DFT results

1. gas-phase reaction InMe2(OPh) → InMe2 + OPh: PBE0-D3(BJ) In-O distance to the leaving ligand in the reactant 2.039 Å, total Wiberg-Mayer bond order to the leaving ligand 0.65, relaxed force constant of the bond that breaks 223 N/m, Bader charge on the leaving ligand in the reactant -0.73 e, electronic dissociation energy to unrelaxed fragments 321 kJ/mol
2. the aqueous cleavage of the Si-Si bond of Si(OH)-Si at a corner of a ten-atom cage cut from silicon and capped with H, as on a (111) face (a cluster model of silicon) by water, 3 further explicit waters, in pure water, associative path: ωB97M-V/C-PCM//B3LYP-D4 (remark: this method missed its lab check; in ωB97M-V/SMD it lies below a neighboring minimum, so is no barrier from that side) Gibbs energy of the third transition state relative to the separated reactants (2 H transfers, 25 °C) 110.4 kJ/mol
3. gas-phase reaction Sn(tfac)2 → Sn(tfac) + tfac, tfac: trifluoroacetylacetonato: PBE0-D3(BJ) shortest Sn-O distance to the leaving ligand in the reactant 2.151 Å, longest Sn-O distance to the leaving ligand in the reactant 2.285 Å, total Wiberg-Mayer bond order to the leaving ligand 0.80, Bader charge on the leaving ligand in the reactant -0.74 e, electronic dissociation energy to unrelaxed fragments 425 kJ/mol
4. gas-phase dissociation n-Si4H10 → Si2H5 + Si2H5, parent molecule: tetrasilane: CCSD(T)//ωB97X-D3(BJ) (remark: not checked against measurements) bond dissociation energy at 0 K 3.15 eV